Q: What does PBE0-D3(BJ) give for the gas-phase reaction MoO2Cl2 + H2O → MoO2Cl(OH) + HCl (remark: not checked against measurements; the barrier from the reactants' complex may be much higher)?
A: The one-step barrier height in enthalpy at 298 K with respect to the free reactants is 45.6 kJ mol⁻¹ and the entropy change from separated reactants to the transition state of one step (298 K, 1 bar) is -141 J/(mol K).

Task: estimate the PBE0-D3(BJ) result for the gas-phase reaction SiF3(NEt2) → SiF3(NHEt) + C2H4 (remark: not checked against measurements).
Answer: one-step activation enthalpy at 298 K 301.3 kJ mol⁻¹ and entropy change from reactants to transition state at 298 K and 1 bar, one step 0 J/(mol K)

Q: What does r²SCAN-D4//ωB97X-D3(BJ) (ωB97X-V for some structures) give for the gas-phase silylation MoCl5 + SiH4 → Mo(SiH3)Cl4 + HCl (remark: not checked against measurements)?
A: The enthalpy of the doublet transition state relative to the separated reactants at 298 K is 74.5 kJ mol⁻¹.

Q: What does PW6B95-D3(BJ)//ωB97X-D3(BJ) give for the gas-phase reaction CoCp(CO) + cyclo[NHSiH2NHSiH2] → CoH(cyclo[NSiH2NHSiH2])Cp(CO) (second reactant: a molecular model of a silazane ring of two Si; surface modeled: silicon nitride) (remark: not checked against measurements; a structure keeps a stray imaginary mode)?
A: The transition-state enthalpy relative to the separated reactants at 298 K for the triplet pathway is 124.6 kJ mol⁻¹.

Task: estimate the r²SCAN-D4//PBE0-D3(BJ) result for the gas-phase reaction Mo(OEt)6 + H2O → Mo(OH)(OEt)5 + EtOH (remark: not checked against measurements; the barrier from the reactants' complex may be much higher).
Answer: one-step barrier height in enthalpy at 298 K with respect to the free reactants 49.1 kJ mol⁻¹

Task: estimate the CCSD(T)//ωB97X-D3(BJ) result for the gas-phase addition MoO2F2 + CH3OH → MoO(CH3O)(OH)F2 (remark: not checked against measurements; its basis overbinds saddles with such heavy atoms, so the barrier is probably too low).
Answer: activation enthalpy at 298 K relative to the separated reactants on the singlet surface 49.8 kJ mol⁻¹

Task: estimate the ωB97M-V//PBE0-D3(BJ) result for the gas-phase reaction Nb(NMe2)5 + H2 → NbH(NMe2)4 + HNMe2 (remark: not checked against measurements).
Answer: one-step barrier height in enthalpy at 298 K with respect to the free reactants 98.2 kJ mol⁻¹, activation Gibbs energy ΔG‡ at 298 K and 1 bar for a single step, with separated reactants as the zero of energy 132 kJ mol⁻¹, activation Gibbs energy ΔG‡ at 500 K and 1 bar for a single step, with separated reactants as the zero of energy 156 kJ mol⁻¹ and activation Gibbs energy ΔG‡ at 700 K and 1 bar for a single step, with separated reactants as the zero of energy 182 kJ mol⁻¹

Q: What does CCSD(T)//PBE0-D3(BJ) give for the gas-phase reaction Hf(NHEt)(NMe2)3 → HfH(NMe2)3 + HN=CHMe (remark: not checked against measurements; the saddle lies below the separated products)?
A: The one-step activation enthalpy at 298 K is 158.8 kJ mol⁻¹.